First-principles data

Compound  Symmetry  Theory  Free-carrier plasma frequency [eV]  Fermi-surface rms average of vF [×10⁵ m/s]  λ × ρ0 [×10⁻¹⁶ Ω m²]  Lowest Drude plasma frequency [eV]  Largest principal value of ωp [eV]  Electrical resistivity times electron mean free path (ρ·λ) for transport along the best axis [×10⁻¹⁶ Ω m²]
CrY6Te2  No. 189  r2SCAN+rVV10  1.06  1.44  67.3  0.89  1.33  43.9
HfPt2Au  Pmmn  r²SCAN  5.18  7.05  13.8  4.10  6.14  10.4
ThY2Ce3S6  No. 12  r²SCAN  3.07  3.56  20.3  2.94  3.21  18.3
La2Sb  I4/mmm  r2SCAN+rVV10  2.98  3.49  21.8  1.72  3.44  16.9
Cu4YAs2  No. 136  r²SCAN  4.12  6.06  19.4  3.99  4.19  18.7
Ru12Sc2P7  No. 174  r²SCAN  2.01  2.07  27.5  1.35  2.91  14.0
ZrY5  No. 38  r²SCAN  2.62  2.68  20.5  2.12  2.94  16.3
Cr2RhTe6  P-31m  r2SCAN+rVV10  2.70  3.76  28.2  1.74  3.07  21.9